Calculated properties

According to optB86b-vdW, the (01-15) surface of Ac3Bi2 (space group R-3m) has a work function Φ of 3.52 eV.

According to r2SCAN, the (001) surface of Ta2GeB2 (space group Pmmn) has a work function Φ of 4.32 eV.

According to r2SCAN, the (211) surface of NiZn3 (space group Pm-3m) (no spin) has a work function Φ of 4.46 eV.

According to r2SCAN+rVV10, the (101̄4) facet of In₂BiTe (space group R3̄m) has a work function Φ of 4.35 eV.

At the r2SCAN level, the (211) facet of ZrGa₂Al (space group P4/mmm) shows a work function Φ of 4.13 eV.

According to r2SCAN, the (303̄1) facet of CuBe₃ (space group P6₃/mmc) has a work function Φ of 4.98 eV.

At the r2SCAN+rVV10 level, the (0001) facet of SnSbSe₂S₂ (space group P3̄m1) shows a work function Φ of 5.99 eV.

At the r2SCAN level, the (312) facet of SrAu₄Zn₂ (space group I4/mmm) shows a work function Φ of 3.92 eV.

At the r2SCAN level, the (201) facet of Nb₆CuTe (space group Pm3̄) shows a work function Φ of 3.90 eV.

At the r2SCAN+rVV10 level, the (001) facet of KNaNi₂Rh₂AlSi₃ (space group P4/nmm) (nonmagnetic calculation) shows a work function Φ of 2.29 eV.

According to r2SCAN+rVV10, the (001) facet of NiPdTe (space group P4/nmm) (nonmagnetic calculation) has a work function Φ of 4.44 eV.

According to r2SCAN+rVV10, the (0001) facet of LuGa₃ (space group P6₃/mmc) has a work function Φ of 4.38 eV.

According to r2SCAN, the (110) surface of Ti4NiBi2 (space group I4/mcm) has a work function Φ of 4.68 eV.

According to r2SCAN, the (100) facet of MgTaCoZn (space group F4̄3m) (nonmagnetic calculation) has a work function Φ of 3.58 eV.

At the r2SCAN+rVV10 level, the (0001) surface of 1T-MoS2 (space group P-3m1) shows a work function Φ of 5.32 eV. In the lab, MoS2 (phase not stated) shows a work function of 4.85 eV (effective work function of 2D material layer, surface not stated clean, KPFM).

According to r2SCAN, the (010) facet of Nb₂FeNiSi₂ (space group Pmc2₁) has a work function Φ of 3.96 eV.

According to r2SCAN, the (211) facet of CuBe (space group Pm3̄m) has a work function Φ of 4.48 eV.

According to r2SCAN, the (021) surface of Ti3Mo2Tc2 (space group Cmcm) has a work function Φ of 4.05 eV.

At the r2SCAN level, the (202̄1) facet of RhTc₂O₆ (space group P3̄1m) shows a work function Φ of 5.46 eV.

At the r2SCAN+rVV10 level, the (21-30) surface of Zn3AsTe2 (space group P63mc) shows a work function Φ of 4.85 eV.

At the r2SCAN level, the (211) facet of B2 ScCo shows a work function Φ of 3.37 eV.

According to PBEsol, the (012) facet of TaNiP (space group Pnma) (nonmagnetic calculation) has a work function Φ of 4.40 eV.

According to r2SCAN, the (010) surface of MoTc2B (space group Cmcm) (another cut) has a work function Φ of 4.89 eV.

According to r2SCAN, the (001) surface of Sc3TeS (space group P21/m) has a work function Φ of 2.68 eV.